Task: estimate the RPBE//rev-vdW-DF2 result for the elementary step BH3* + F* → BH2* + HF* on Mo(110).
Answer: energy barrier measured from the isolated adsorbed reactants 1.61 eV

Task: estimate the rev-vdW-DF2 result for the reaction of adsorbed cyclo[C(CC)CHCHCHCHCH] with adsorbed O to adsorbed cyclo[C(CC)CCHCHCHCH] and OH on Ru(10-15) (remark: this method missed its lab check).
Answer: energy barrier measured from the isolated adsorbed reactants 1.57 eV

Task: estimate the optB88-vdW//rev-vdW-DF2 result for the elementary step CH2CHCCH2* + O* → CH2CHCCH* + OH* on Rh(211) (remark: the same calculation in rev-vdW-DF2 missed its lab check).
Answer: energy barrier measured from the isolated adsorbed reactants 0.99 eV